First-principles data

LuP3O9 [R32] by DFT-r2SCAN -> net magnetic moment μ 0.00 μB/atom
Rb2PtAs2 [P21/c] by DFT-r2SCAN -> net magnetic moment μ 0.00 μB/atom
K2Al2O3F2 [C2/m] by DFT-r2SCAN -> net magnetic moment μ 0.00 μB/atom
tungsten osmium boride WOsB4 [Pmma] by DFT-r2SCAN -> net magnetic moment μ 0.00 μB/atom
cerium antimonide Ce2Sb [I4/mmm] by DFT-r2SCAN -> net magnetic moment μ 1.07 μB/atom
cubic double perovskite Sr2MnTeO6 by r2SCAN+U -> net magnetic moment μ 0.00 μB/atom
BaNiTeO6 [P312] by r2SCAN+rVV10 -> net magnetic moment μ 0.00 μB/atom
Ba(OH)2·H2O [Pm] by DFT-PBEsol -> net magnetic moment μ 0.00 μB/atom